DFT results

Within PBEsol+DMFT, a Ta<sub>3</sub>VW<sub>4</sub>(110) slab [P4/mmm] (6.7 Å thick film) is found to have a computed electronic band gap of 0.00 eV. Within PBEsol+D3, the (010) surface of SrCaAuZn [Amm2] (6.5 Å film) is found to have a computed electronic band gap of 0.00 eV. Ni8Cu2Au [C2/m] was studied in PBEsol+DMFT, where its computed electronic band gap equals 0.00 eV. Sc<sub>3</sub>Ni<sub>2</sub>Ga [P4/mmm] was studied in hybrid DFT (HSE06), where its computed electronic band gap equals 0.00 eV. Within DD-RSH-CAM, CdSiPAs [I2<sub>1</sub>2<sub>1</sub>2<sub>1</sub>] is found to have a computed electronic band gap of 1.78 eV. Within hybrid DFT (HSE06), CaPtAl [P4/nmm] is found to have a computed electronic band gap of 0.00 eV. Within DFT (PBEsol), an ordered Cd<sub>0.5</sub>Hg<sub>0.5</sub>S<sub>0.25</sub>Te<sub>0.75</sub>(010) slab [Cm] (11.2 Å thick film) is found to have a computed electronic band gap of 0.70 eV. Within hybrid DFT (HSE06), an IrRhCoCu(11-20) slab [P3m1] (5.3 Å thick film) is found to have a computed electronic band gap of 0.00 eV. Within hybrid DFT (HSE06), an Y<sub>4</sub>InSe<sub>3</sub>(100) slab [I4/mmm] (11.6 Å thick film) is found to have a computed electronic band gap of 0.00 eV. Within HSE12s, a NiTi(001) slab [P2<sub>1</sub>/m] (18.6 Å thick film) is found to have a computed electronic band gap of 0.00 eV. Experiment gives bulk NiTi (martensite, P21/m) a band gap of 0 eV (metallic, no gap). Within r2SCAN+D3(BJ)+SOC, an isolated sheet of InBiS [C2/m] (number of layers: 2) is found to have a computed electronic band gap of 0.74 eV. a LuPtP(11-20) slab [P-6m2] (10.1 Å thick film) was studied in DFT (r2SCAN), where its computed electronic band gap equals 0.00 eV. The (100) surface of Ta2NbWRu2 [Cmmm] (8.9 Å film) was studied in WC, where its computed electronic band gap equals 0.00 eV. Within HISS, a LaPbSbO<sub>6</sub>(11-20) slab [P312] (5.5 Å thick film) is found to have a computed electronic band gap of 3.87 eV. Within PBEsol+DMFT, Mn<sub>3</sub>ReAu<sub>4</sub>Ga<sub>8</sub> [Fmm2] is found to have a computed electronic band gap of 0.00 eV. Within DFT (PBEsol), ordered Pb<sub>3</sub>SnTe<sub>1.5</sub>S<sub>2.5</sub> [Cm] is found to have a computed electronic band gap of 0.00 eV.